DFT results

With r²SCAN, we obtain for Ag3SbCl2F6 (C2/m) a mean Bader atomic volume of silver of 22.0 Å³, a mean Bader atomic volume of antimony of 8.2 Å³, a mean Bader atomic volume of chlorine of 28.4 Å³ and a mean Bader atomic volume of fluorine of 14.8 Å³.
Calculations on NaMn(SCN)3·3H2O (P-3) with r2SCAN+rVV10 yield a V_zz(Mn) of 2.08 ×10²¹ V/m², a η of the EFG at Mn of 0.00, a magnitude of the Mn quadrupole coupling constant of 16.6 MHz, a highest ν_NQR(Mn) of 4.99 MHz, a V_zz(C) of -3.43 ×10²¹ V/m² and a η of the EFG at C of 0.12.
With r2SCAN+rVV10, we obtain for C20H20AgF6N4Sb (I-4) an average electron effective mass of 2.70 m₀.
Calculations on La6As2PS3 (C2/m) with r2SCAN+rVV10 yield an unscreened free-carrier plasma energy ħω_p of 4.00 eV, a minimum unscreened plasma energy over polarizations of 3.83 eV, a lowest plasmon energy of 1.53 eV, a width Δ(ħω) of the transparency band above the plasmon of 0.47 eV, a solar absorptivity of the opaque material of 56 % and a daylight transmission at 10 nm thickness of 68 %.
With r²SCAN, we obtain for intermetallic La3IrAu2 (C2/m) an Au 5d orbital occupancy per atom of 9.6 and an occupied Au 5d band centre relative to E_F of -5.08 eV.
With r2SCAN+rVV10, we obtain for K2TeSe (Pnma) a V_zz(Se) of -26.0 ×10²¹ V/m² and a η of the EFG at Se of 0.58.
With r²SCAN, we obtain for CaCuCrSe3 (P21/m) a calculated smallest valence-to-conduction band separation at the same k-point of 0.51 eV.
With r²SCAN, we obtain for intermetallic Sc3Ni2Sn4 (C2/m) a 400–700 nm absorption cross section per volume of a sphere in water in the small-particle limit of 12 μm²/μm³ and a 700–1350 nm absorption cross section per volume of a sphere in water in the small-particle limit of 5.7 μm²/μm³.